Within r2SCAN+rVV10, one N2 molecule in amorphous Hf2Si2O5N2 (at one cell's bottleneck, in a ring of 2 Hf, 4 Si, 2 N and 4 O atoms, centred 1.79 Å from the nearest atom of the undisturbed glass, closest contact N to O 2.28 Å) (remark: a learned potential made the glass; for the intact gas, which may also react with the glass) is found to have a distance covered in the barrier-crossing hop of 8.1 angstrom, a Δr_max of the glass atoms (initial to final state of the jump) of 0.3 angstrom, an energy barrier for that single jump from its higher-energy side at coarser settings of 2.48 eV and an activation energy for that single hop out of the deeper well (coarser computational settings) of 2.63 eV.